DFT results

Task: estimate the a mean-field microkinetic model on rev-vdW-DF2 (worse than guessing on published processes) result for two-step (AB) thermal ALD of Mo on single-crystal Mo(321), A = MoO$_2$I$_2$, B = CH$_3$OH (doses: 10 Pa for 2 s then 100 Pa for 10 s, with 5 s purges) (remark: this model missed its lab check; every site acts as a step edge in the model; saturation is unsure, as dense layers rebuild the surface; no growth of Mo, with solid MoO2 favoured; that may be false, as this functional puts deposition too far uphill; the precursor alone deposits more if its residues can form a compound).
Answer: net growth per cycle (GPC) of Mo at 300 °C 0.00 atoms/nm²